compound, space group, case, functional, remark, result
MgPtGa3, "I4mm, no. 107", -, GGA-PBEsol, -, volume 17.5 Å³/atom
Ba2ZrSnO6, "Fm-3m, no. 225", -, GGA-PBEsol, doubtful: the cell and its end members may not have kept one structure, energy relative to the composition-weighted average of BaSnO3 and BaZrO3 in their Pm-3m forms -29.09 meV atom⁻¹
Rh3Sb, I4/mmm, -, vdW-DF-cx, -, heat of formation -0.19 eV per atom
sodium selenoantimonate, "I-42m, no. 121", -, SCAN, doubtful: it includes the strain energy of another functional's geometry, heat of formation -0.79 eV per atom
Y4InAl2N7, "R3m, no. 160", -, PET-MAD-S 1.6 (machine-learned potential), -, heat of formation -1.40 eV per atom
BaMgAu2In2, P-3m1, -, GGA-PBEsol, -, bulk modulus B0 57 GPa
Cs2Li4AsSb, "Pmm2, no. 25", -, GGA-PBEsol, -, me* 0.22 m_0
silver gallium telluride, "I-42d, no. 122", -1.5% uniaxial strain along [110], HSE, -, average Poisson strain 0.473 %
Ba2IrH5, I4mm, -, SOGGA, doubtful, me* 0.87 m_0
Zr3SeS5, "R3, no. 146", "+1% biaxial strain in the (0001) plane, other dimensions held", rVV10, -, lowest Γ-point phonon frequency excluding acoustic modes (imaginary reported as negative) 57.96 cm-1
Al3B2As5, "Imm2, no. 44", -, PBE0, -, lowest Γ-point phonon frequency excluding acoustic modes (imaginary reported as negative) 82.07 cm-1
LaCu2InO4, "P-3m1, no. 164", -, HSE, -, calculated smallest valence-to-conduction band gap at the same k-point 2.378 eV